First-principles data

With rev-vdW-DF2, we obtain for the reaction CH3CH2I* → CH2CH2I* + H* on Mo(110) precovered with 10.7 CO per nm² (1.12 nm² cell) (remark: the barrier may be too high, as the path starts above the reactants' lowest state; further bonds break past the saddle) a C-H distance in the transition state (breaking bond) of 1.52 Å, a magnitude of the transition state's imaginary frequency (rigid slab) of 1080 cm-1, a net Bader charge on the adsorbate in the transition state of -0.05 e and a zero-point correction to the forward barrier of -0.17 eV.
Calculations on the reaction CCHCHCHCHC* → CCHCHCCHC* + H* on Mo/Si-terminated tetragonal MoSi2(110) with rev-vdW-DF2 (remark: the barrier may be too low, as DFT didn't follow the whole path) yield a C-H distance in the transition state (breaking bond) of 1.58 Å, a magnitude of the transition state's imaginary frequency (rigid slab) of 717 cm-1, a net Bader charge on the adsorbate in the transition state of -3.75 e and a zero-point correction to the forward barrier of -0.16 eV.